Computed values

| compound | system | method | remark | ALD window upper limit (scan range 50–400 °C) [°C] |
|---|---|---|---|---|
| Rh(acac)(cod)–purge–O$_3$–purge sequence for thermal ALD of Rh on Rh(100) | doses: 10 Pa for 2 s then 100 Pa for 10 s, with 5 s purges, acac: acetylacetonate, cod: 1,5-cyclooctadiene | a mean-field microkinetic model on optB88-vdW//rev-vdW-DF2 (worse than guessing on published processes) | this model missed its lab check; the model has no sink for the precursor's carbon, so any that stays limits growth; no sign that the precursor is stable; saturation is unsure, as dense layers rebuild the surface | 400 |